Crystal  Symmetry  Functional  Remark  Result
MnRhZn2  No. 123  DFT-PBEsol  doubtful  E_MAE (easy axis > 0) 0.040 meV atom⁻¹; uniaxial magnetocrystalline anisotropy constant K_u (positive for easy axis) 0.485 MJ/m³
Ta2WFe  No. 123  DFT-PBEsol  doubtful  E_MAE (easy axis > 0) 0.239 meV atom⁻¹